Simulation summary

When the (100) face of TeTi5 (space group Cmmm, #65) (8.1 Å film) is calculated with DFT (r2SCAN), the surface formation energy is 1.54 J/m².
We ran DFT (r2SCAN) on the (001) surface of V7Mo2 (space group C2/m) (8.5 Å film) and found that its surface formation energy is 2.95 J/m².